| Crystal | Symmetry | Functional | Result |
|---|---|---|---|
| Zr6PtAl2 | P-62m | r2SCAN | interband contribution to ε2 at 0.5 eV 47; interband contribution to ε2 at 0.75 eV 32; interband contribution to ε2 at 1 eV 23; interband contribution to ε2 at 1.25 eV 20; interband contribution to ε2 at 1.5 eV 21; interband contribution to ε2 at 2 eV 23 |
| Ca2Rh3CuSb4 | P-4m2 | r2SCAN | V/N 21.4 A^3/atom |
| Ba2AuIn3Sn4 | P-4m2 | r2SCAN | unscreened plasma frequency 4.45 eV; √⟨v_F²⟩ 8.24 ×10⁵ m/s; ρ0λ product 23.0 ×10⁻¹⁶ Ω m²; smallest intraband plasma frequency 1.48 eV; ωp,max 5.35 eV; best-axis ρλ 16.4 ×10⁻¹⁶ Ω m² |
| Sr₅In₄ | C2/m, monoclinic | r2SCAN | formation energy per atom -0.48 eV atom⁻¹ |
| TlCeO(PO₄) | C2/c, monoclinic | HSE06 | calculated Eg (direct) 3.00 eV; calculated band-gap energy (incl. SOC) 2.90 eV; calculated smallest direct gap including spin–orbit coupling (SOC) 2.90 eV |
| Rb₇EuFe₆O₂(PO₄)₈ | P1̄, triclinic | r2SCAN+U | elastic constant C11 86.7 GPa; elastic constant C12 44.2 GPa; elastic constant C13 27.5 GPa; elastic constant C22 72.2 GPa; elastic constant C23 35.5 GPa; elastic constant C33 92.3 GPa |
| BaV₁₀O₁₅ | Cmce, orthorhombic | HSE06 | calculated Eg (direct) 1.87 eV |
| Nb2PtS5 | C2/m | HSE06 | calculated Eg (direct) 0.32 eV; calculated band-gap energy (incl. SOC) 0.17 eV; calculated smallest direct gap including spin–orbit coupling (SOC) 0.32 eV |